Calculated properties

[r2SCAN shifted to the HSE06 gap] KCu3Te2 [C2/m]: calculated blueshift of the absorption onset from the bandgap = 0.11 eV, photon energy at which the direct absorption coefficient reaches 10 μm⁻¹ = 2.64 eV, direct absorption coefficient at 589 nm = 4.8 per μm, ideal solar cell efficiency for a 0.5 μm thick absorber with direct absorption only = 29.1 %
[r2SCAN shifted to the HSE06 gap] KSr3RhO6 [R-3c]: calculated blueshift of the absorption onset from the bandgap = 0.07 eV, photon energy at which the direct absorption coefficient reaches 10 μm⁻¹ = 1.53 eV, direct absorption coefficient at 589 nm = 7.4 per μm, ideal solar cell efficiency for a 0.5 μm thick absorber with direct absorption only = 29.1 %